Calculated properties

According to DFT (PBEsol), hcp Hf (0001) (P6_3/mmc) (15.0 Å thick) has a density of states within about 0.2 eV of the Fermi level of 1.074 states/eV per atom.

According to r2SCAN+SOC, HfTi5In6 (Immm) has a density of states within about 0.4 eV of the Fermi level of 0.735 states/eV per atom.

At the r2SCAN50 level, InAlAsSb (P3m1) shows a theoretical widest gap near the Fermi level of 2.314 eV and a theoretical gap between filled and empty levels of 2.314 eV.

According to DFT (r2SCAN), an yttrium substitutional on scandium in LaScP (I4/mmm) (1 in every 10 substituted) has a lattice constant a of 4.257 Å, a lattice constant c of 15.85 Å, a mean distance from the doped site to its 8 nearest neighbours of 2.979 Å and a change in volume per atom of 1.079 %.

According to DFT (r2SCAN), a vanadium substitutional on titanium in Zr2Ti3Ir (R-3m) (1 in every 12 substituted) has a lattice constant a of 5.564 Å, a lattice constant c of 12.21 Å, a mean distance from the doped site to its 12 nearest neighbours of 2.892 Å and a change in volume per atom of -0.870 %.

According to DFT-LDA, a neutral molybdenum-on-gallium antisite in MoMnGaC (P6_3mc) (supercell size: 32 atoms, reference: pure elements) (remark: doubtful: it includes the strain energy of another functional's geometry) has a formation energy of 2.19 eV.

According to DFT (r2SCAN), a bismuth substitutional on tellurium (site 6 of 7) in Mo3VSeTe7 (P3m1) (1 in every 21 substituted) (remark: doubtful: it includes the strain energy of another functional's geometry) has a substitution energy of 1.24 eV.

According to DFT (PBEsol), a hydrogen substitutional on nitrogen in Ti7GaN2 (Fm-3m) (1 in every 8 substituted) has a substitution energy of 3.55 eV.

At the DFT-LDA level, the (100) surface of Ba3Sr2Pd (Immm) (8.7 Å film) (remark: doubtful: it includes the strain energy of another functional's geometry) shows a surface energy of 0.47 J/m².

At the r2SCAN+SOC level, a barium substitutional on strontium in SrZn2Al6 (P4/mmm) (1 in every 4 substituted) (remark: doubtful) shows a density of states within about 0.4 eV of the Fermi level of 0.393 states/eV per atom.

At the WC level, Ta2MoWN2 (P4mm) shows a density of states within about 0.4 eV of the Fermi level of 0.236 states/eV per atom.

At the DFT-LDA level, a neutral indium-on-aluminum antisite in In3AlSb4 (Pm) (supercell size: 32 atoms, reference: pure elements) (remark: doubtful: it includes the strain energy of another functional's geometry) shows a formation energy of -0.01 eV.

According to DFT (r2SCAN), a cadmium substitutional on sodium in NaAgIn2Te4 (I-4) (1 in every 4 substituted) has a lattice constant a of 6.703 Å, a lattice constant c of 12.91 Å, a mean distance from the doped site to its 4 nearest neighbours of 2.891 Å and a change in volume per atom of 0.188 %.

According to DFT (PBEsol), TaW7 (Pm-3) has a formation energy of 0.11 eV per atom.

At the PBEsol+D3 level, a potassium substitutional on strontium in SrZnF4 (C2/c) (1 in every 4 substituted) (remark: doubtful: it includes the strain energy of another functional's geometry) shows a substitution energy of 6.79 eV.

At the AM05 level, NbB4 (C2/m) shows a volume of 8.9 Å³ per atom.

At the rVV10 level, Ru substituting for S in GaS (R-3m) (1 in 14) (remark: doubtful: the cell isn't fully relaxed) shows a net spin moment of the cell of 2 μB and a largest spin moment on one atom of 1.411 μB.

According to hybrid DFT (HSE06), a palladium substitutional on tin in stannite-type Ag2ZnSnS4 (1 in every 4 substituted) (remark: doubtful) has a net spin moment of the cell of 0.000 μB and a largest spin moment on one atom of 0.000 μB.

According to DFT (PBEsol), InAl3Sb2As2 (P1) has a hole mass (harmonic mean over directions) of 0.139 m_e and an energy of mixing from InAl3Sb4 and InAl3As4 in the Cm structure of 29.75 meV/atom.

At the N12 level, Cd substituting for Ga in Sr3Ga3Si2SbO14 (P321) (11.1% Cd) shows a net spin moment of the cell of 1 μB and a largest spin moment on one atom of 0.201 μB.

At the DFT (r2SCAN) level, the neutral hydrogen interstitial in YAlSn2 (P4/mmm) (32-atom host supercell) shows a largest shift of a host atom of 0.347 Å.

At the optPBE-vdW level, a neutral Xe interstitial in SrLaCu2As2 (P-3m1) (24-atom cell, from the pure elements) (remark: doubtful: it includes the strain energy of another functional's geometry) shows a formation energy of 6.99 eV.

According to DFT (r2SCAN), a zinc substitutional on copper in La3CuSnS7 (P6_3) (1 in every 4 substituted) has a substitution energy of 0.59 eV.

At the DFT (PBEsol) level, Hf substituting for Zr (13-fold site) in Zr3AgZn2 (P4/mmm) (1 in 12) shows a density of states within about 0.4 eV of the Fermi level of 0.878 states/eV per atom.

At the optB86b-vdW level, a sheet of Mo3S5Te (Cm) (1 layer) (remark: doubtful) shows an ionization potential of 5.46 eV.

According to DFT (PBEsol), the (10-10) surface of Zn3S2Te (P63mc) (10.3 Å film) has an electron affinity of 4.15 eV.

According to r2SCAN+rVV10, a neutral tantalum vacancy (site 2 of 2) in TiAlTa2C4 (P2/m) (32-atom host supercell) has a density of states within about 0.4 eV of the Fermi level of 0.214 states/eV per atom.

According to LDA+U, an iron substitutional on lead in rutile PbO2 (1 in every 8 substituted) has a net spin moment of the cell of 3.926 μB and a largest spin moment on one atom of 3.446 μB.

According to DFT (PBEsol), a germanium substitutional on gallium in Mn2Ir2Co2GaSi (P-4m2) (1 in every 4 substituted) has a density of states within about 0.4 eV of the Fermi level of 0.396 states/eV per atom, a spin polarisation near the Fermi level of 74.85 %, a net spin moment of the cell of 37.01 μB and a largest spin moment on one atom of 3.290 μB.

According to r2SCAN+rVV10, Ni2AuSn2 (11-20) (P3m1) (4.3 Å thick) has a work function of 4.63 eV.

At the hybrid DFT (HSE06) level, Cd substituting for In in BaAuIn2Ge (I4mm) (1 in 10) shows a density of states within about 0.4 eV of the Fermi level of 0.289 states/eV per atom.

At the SOGGA level, scheelite-type CsTcO4 (100) (I4_1/a) (9.0 Å thick) shows an ionization potential of 7.12 eV.